First-principles data

Within DFT (r2SCAN), Ir replacing Al (Ir_Al) in AlGa3P4 (space group P-43m) (ordered phase of the alloy) is found to have a Bader charge of the Ir atom in charge state +2 of -0.15 e and a Bader charge of the Ir atom in charge state +1 of -0.15 e.
Ir replacing Mg (Ir_Mg) in Zn7MgSe8 (space group F-43m) (ordered phase of the alloy) was studied in DFT (r2SCAN), where its Bader charge of the Ir atom in charge state +2 equals 0.29 e, its Bader charge of the Ir atom in charge state 0 equals 0.23 e and its Bader charge of the Ir atom in charge state -1 equals 0.02 e.